WRu8 [I4/mmm, No. 139]; LDA; density of states within about 0.2 eV of the Fermi energy 1.062 states/eV per atom